r²SCAN predicts that Bi2CrO6 (space group Aea2) has a powder SHG coefficient of 6.56 pm/V, a maximum SHG coefficient d for parallel pump and harmonic polarizations of 10.7 pm/V and a Miller's delta of 0.042 pm/V. r²SCAN gives MgZnSe2 (space group Cm) a powder SHG coefficient of 8.26 pm/V, a maximum SHG coefficient d for parallel pump and harmonic polarizations of 11.6 pm/V and a Miller's delta of 0.112 pm/V. r²SCAN predicts that Ca4Ta6O19 (space group I23) has a powder SHG coefficient of 1.73 pm/V, a maximum SHG coefficient d for parallel pump and harmonic polarizations of 2.36 pm/V, a real part of the refractive index of 2.023 and a Miller's delta of 0.058 pm/V. r²SCAN gives Zn2SnSe4 (space group I-42m) a powder SHG coefficient of 43.9 pm/V, a maximum SHG coefficient d for parallel pump and harmonic polarizations of 60.0 pm/V and a Miller's delta of 0.190 pm/V. r²SCAN gives crawfordite (Na3Sr(CO3)(PO4)) a powder SHG coefficient of 0.23 pm/V, a maximum SHG coefficient d for parallel pump and harmonic polarizations of 0.33 pm/V and a Miller's delta of 0.082 pm/V. r²SCAN predicts that half-Heusler FeTiTe has a powder SHG coefficient of 33.5 pm/V, a maximum SHG coefficient d for parallel pump and harmonic polarizations of 45.8 pm/V, a real part of the refractive index of 4.384 and a Miller's delta of 0.006 pm/V. r²SCAN gives SnB2O3F2 (space group P31m) a powder SHG coefficient of 1.23 pm/V, a maximum SHG coefficient d for parallel pump and harmonic polarizations of 1.72 pm/V and a Miller's delta of 0.106 pm/V. r²SCAN predicts that La4O4Se2S (space group Amm2) has a powder SHG coefficient of 21.2 pm/V, a maximum SHG coefficient d for parallel pump and harmonic polarizations of 38.0 pm/V and a Miller's delta of 0.128 pm/V. r²SCAN gives Ba2Y3Si2O8F5 (space group Pba2) a powder SHG coefficient of 0.47 pm/V, a maximum SHG coefficient d for parallel pump and harmonic polarizations of 0.88 pm/V and a Miller's delta of 0.070 pm/V. r²SCAN predicts that Nb9VO25 (space group I-4) has a powder SHG coefficient of 1.15 pm/V, a maximum SHG coefficient d for parallel pump and harmonic polarizations of 1.58 pm/V and a Miller's delta of 0.015 pm/V. r²SCAN gives Cu2ZnSiSe4 (space group Pmn21) a powder SHG coefficient of 17.9 pm/V, a maximum SHG coefficient d for parallel pump and harmonic polarizations of 43.1 pm/V and a Miller's delta of 0.052 pm/V. r²SCAN gives Ba3SrSi8O8N8 (space group P1) a powder SHG coefficient of 0.75 pm/V, a maximum SHG coefficient d for parallel pump and harmonic polarizations of 0.88 pm/V and a Miller's delta of 0.052 pm/V. r²SCAN gives SrCaMgP2 (space group Cmc21) a powder SHG coefficient of 7.30 pm/V, a maximum SHG coefficient d for parallel pump and harmonic polarizations of 11.5 pm/V and a Miller's delta of 0.032 pm/V. r²SCAN gives Na2ZnGeO4 (space group Pc) a powder SHG coefficient of 0.39 pm/V, a maximum SHG coefficient d for parallel pump and harmonic polarizations of 0.77 pm/V and a Miller's delta of 0.059 pm/V. r2SCAN+rVV10 gives NH4In(C2O4)2·2H2O (space group P6222) a powder SHG coefficient of 0.00 pm/V and a maximum SHG coefficient d for parallel pump and harmonic polarizations of 0.00 pm/V. r²SCAN predicts that Ba2ZnSe2F2 (space group P-4m2) has a powder SHG coefficient of 2.57 pm/V, a maximum SHG coefficient d for parallel pump and harmonic polarizations of 3.51 pm/V and a Miller's delta of 0.056 pm/V. r²SCAN predicts that La3ScO6 (space group Cmc21) has a powder SHG coefficient of 2.79 pm/V, a maximum SHG coefficient d for parallel pump and harmonic polarizations of 4.99 pm/V and a Miller's delta of 0.093 pm/V. r²SCAN predicts that Tl2ZnI4 (space group P21) has a powder SHG coefficient of 4.49 pm/V, a maximum SHG coefficient d for parallel pump and harmonic polarizations of 9.77 pm/V and a Miller's delta of 0.073 pm/V. r²SCAN predicts that LaSiO3F (space group P-62c) has a powder SHG coefficient of 0.84 pm/V, a maximum SHG coefficient d for parallel pump and harmonic polarizations of 1.22 pm/V and a Miller's delta of 0.089 pm/V. r²SCAN predicts that Sr2Ga2SiO7 (space group P21) has a powder SHG coefficient of 0.23 pm/V, a maximum SHG coefficient d for parallel pump and harmonic polarizations of 0.40 pm/V and a Miller's delta of 0.029 pm/V. r²SCAN predicts that pyrargyrite Ag3SbS3 (space group R3c) has a powder SHG coefficient of 21.1 pm/V, a maximum SHG coefficient d for parallel pump and harmonic polarizations of 50.8 pm/V and a Miller's delta of 0.049 pm/V. r²SCAN gives LiH2PO4 (space group Pna21) a powder SHG coefficient of 0.29 pm/V, a maximum SHG coefficient d for parallel pump and harmonic polarizations of 0.38 pm/V and a Miller's delta of 0.153 pm/V. r²SCAN predicts that SrBi2Nb2O9 (space group Cmc21) has a powder SHG coefficient of 7.24 pm/V, a maximum SHG coefficient d for parallel pump and harmonic polarizations of 11.6 pm/V and a Miller's delta of 0.083 pm/V. r²SCAN predicts that Ag2InAlSe4 (space group I-4) has a powder SHG coefficient of 28.5 pm/V, a maximum SHG coefficient d for parallel pump and harmonic polarizations of 39.0 pm/V and a Miller's delta of 0.132 pm/V.